{"compound": "GaSb-I", "system": "point defect Ruᵢ", "method": "r2SCAN+rVV10", "remark": "the guest may have taken a host atom's site", "minimum Ru–Ga interatomic distance in charge state +2 [Å]": 2.45}